DFT results

crystal	symmetry	system	experiment	functional	result
HfCu2Zn2	Pmmn, orthorhombic	-	-	r²SCAN	mean Bader basin volume V_Bader of Hf 14.9 Å3; mean Bader basin volume V_Bader of Cu 14.6 Å3; mean Bader basin volume V_Bader of Zn 14.4 Å3
C12H16INO2S	P2_1, monoclinic	-	-	r2SCAN+rVV10	computed band gap 4.0 eV
RbFeRu2O8	C2/m, monoclinic	-	-	r2SCAN+U	cell volume per atom 16 Å³ per atom
ZrPd3Si3	Cmcm, orthorhombic	-	-	r²SCAN	bulk modulus B0 161 GPa
Fe6CoGe	R-3m	-	-	r²SCAN	mean Bader basin volume V_Bader of Fe 11.3 Å3; mean Bader basin volume V_Bader of Co 12.0 Å3; mean Bader basin volume V_Bader of Ge 14.6 Å3
Pd2CuAu4	C2/m, monoclinic	-	-	r²SCAN	D(EF) with spin-orbit interaction 0.28 per eV per atom
RbBaUS4	I4mm, tetragonal	-	-	r2SCAN+rVV10	bulk modulus B0 47 GPa
Ag2MnSiSe4	Pmn21	-	-	r2SCAN+rVV10	conduction-band effective mass 0.25 m0
CaCu3Co4O12	Im-3, cubic	-	-	HSE	computed band gap 0.0 eV
Th2S5	Pbcn, orthorhombic	-	density = 6.92 g/cm³ (pycnometry)	r²SCAN	energy above the hull (EAH) 0.0 meV atom⁻¹; cohesive energy 5.81 eV atom⁻¹; calculated density 6.90 g/cm3; spin-orbit-corrected formation energy per atom -2.001 eV atom⁻¹
Ba2CuGa3Al4	P-4m2, tetragonal	-	-	r²SCAN	volume-normalized absorption cross section of a small nanosphere in water (400–700 nm) 12 μm²/μm³; volume-normalized absorption cross section of a small nanosphere in water (700–1350 nm) 5.6 μm²/μm³
Ru2IrGa4	I4/mmm, tetragonal	Mössbauer signal from 193Ir nuclei	-	r²SCAN	chemical isomer shift of Ir relative to iridium metal -0.75 mm/s